DFT results

| Formula | Symmetry | System | Method | Result |
|---|---|---|---|---|
| PbSn$_{2}$Ge | I$\bar{4}$2d, no. 122 | - | r²SCAN+rVV10 | crystal density 6.55 g/cm^3; cohesive energy 3.41 eV/atom; N(E$_{F}$) 0.078 per eV per atom |
| ordered Mg$_{0.6}$Hg$_{0.4}$Se(101) | C2, no. 5 | - | r²SCAN+rVV10 | specific surface energy 0.49 J/m^2 |
| Ba3In4Bi4 | Immm | - | r²SCANh | E$_{f}$ -0.67 eV/atom |
| Bi$_{2}$In$_{2}$Te$_{5}$ | P$\bar{3}$m1, no. 164 | - | r²SCAN+rVV10 | volume per atom 32.7 Å^3/atom |
| UAl4 | Imma | (101) surface | r²SCAN | specific surface energy 1.39 J/m^2 |
| ZnS$_{2}$O$_{6}$F$_{2}$ | P$\bar{3}$, no. 147 | - | r²SCAN+rVV10 | magnetic moment per atom 0.00 Bohr magnetons per atom |
| Fe$_{2}$IrB$_{2}$ | P4/mbm, no. 127 | - | r²SCAN | largest atom-resolved magnetic moment 2.70 Bohr magnetons; magnetic polarization J 0.00 T; spin polarization ratio at the Fermi energy (absolute value) 0.00 %; energy change from FM to the most stable non-FM ordering -27 meV per magnetic atom |
| Pb3TiO5 | P4mm | - | r²SCAN+rVV10 | self-trapping energy E$_{ST}$ for electrons 0.18 eV; self-trapped electron level depth 0.74 eV; energy gain from electron self-localization on a metal or metalloid atom 0.18 eV |
| BaSrCaIn6O12 | P-6 | - | r²SCAN | magnetic moment per atom 0.00 Bohr magnetons per atom |
| rock-salt HfN(100) | - | - | r²SCAN | r²SCAN adsorption energy E$_{ads}$ of molecularly adsorbed H$_{2}$O -0.84 eV |
| L12 Pd$_{3}$Sn | Pm$\bar{3}$m, no. 221 | - | GGA-PBEsol | bulk elastic modulus 179 GPa |
| Zr2B | P42/mnm | - | r²SCAN | E$_{f}$ -0.30 eV/atom |